crystal  system  theory  remark  result
clean Si(001)-2×1  reaction SiH3CH3(g) → SiH2CH3* + H* (dissociative adsorption) at neighbouring atoms of two dimers in one row (bare Si and bare Si), 2.36 nm² cell  HSE06-D3(BJ)//r2SCAN+rVV10  not checked against measurements; a state with two lone dangling bonds may have a lower, spin-polarized form  reaction energy relative to the separated reactants -2.21 eV
the reaction Mo(CO)2(NO)* → Mo(CO)2* + NO* on Mo(111)  -  RPBE//rev-vdW-DF2  this method puts whole depositions too far uphill  reaction energy with each species adsorbed separately 0.05 eV
clean Ru(0001)  reaction nPrCOOH → C4H7O2* + H* (by C-H scission; nPrCOOH = butanoic acid), lateral cell area: 1.01 nm²  RPBE//r2SCAN+rVV10  not checked against measurements  energy change from isolated reactants to adsorbed products, surface annealed 0.24 eV
WO(OH)(ads) → WO(ads) + OH(ads) on Si-terminated t-WSi₂(112)  -  r2SCAN+rVV10//rev-vdW-DF2  this method puts whole depositions too far uphill  reaction energy with each species adsorbed separately -0.20 eV
elementary reaction Ti(CH₃C(CH₂)CH₃)Cl₃* → TiCl₃* + CH₃C(CH₂)CH₃* on the Al termination of Al₃Ti(110)  -  RPBE//rev-vdW-DF2  this method puts whole depositions too far uphill  reaction energy with each species adsorbed separately -0.29 eV
reaction CH2NH* → CH2* + NH* on Si/Ti-terminated C54-TiSi2(131) (axes a < b < c)  -  r2SCAN+rVV10//rev-vdW-DF2  not checked against measurements  reaction energy with each species adsorbed separately -1.16 eV
clean GaN(11-20)  reaction Mg (adatom) + Ga (top layer) → Mg (top layer) + Ga (adatom) (an adatom's exchange into the top layer), 1.14 nm² cell  ωB97M-V//r2SCAN+rVV10  not checked against measurements  E_rxn -0.83 eV
the reaction NH3* + F* → NH2* + HF* on Co/Si-terminated CoSi(100)  -  r2SCAN+rVV10//rev-vdW-DF2  not checked against measurements; the energy of spin polarization is rev-vdW-DF2's; the slab's lower magnetic state isn't used  reaction energy with each species adsorbed separately 1.21 eV
the reaction CH3CH2NHCH3* → CH3CHNHCH3* + H* on Rh(111)  -  rev-vdW-DF2  not checked against measurements  reaction energy with each species adsorbed separately -0.22 eV
CH₂NH₂(ads) → CH₂NH(ads) + H(ads) on Si-terminated CoSi₂(111)  -  RPBE//rev-vdW-DF2  not checked against measurements  reaction energy with each species adsorbed separately -0.28 eV
Si₀.₅Ge₀.₅(100)(2×1) at 1 ML H coverage (one H on each dimer atom)  reaction Ge2H6 → GeH3* + GeH3* (opening one of the surface's Si-Ge bonds), lateral cell area: 1.22 nm²  HSE06-D3(BJ)//r2SCAN+rVV10  not checked against measurements; one random arrangement of the alloy  ΔE_rxn (separated reactants → adsorbed products) 0.95 eV
step from cyclo[C(CHCH)CHCHCHCH]* and O* (initial state) to cyclo[C(CHCH)CCHCHCH]* and OH* (final state) on the Ir(211) facet  -  r2SCAN+rVV10//rev-vdW-DF2  not checked against measurements  reaction energy with each species adsorbed separately -0.14 eV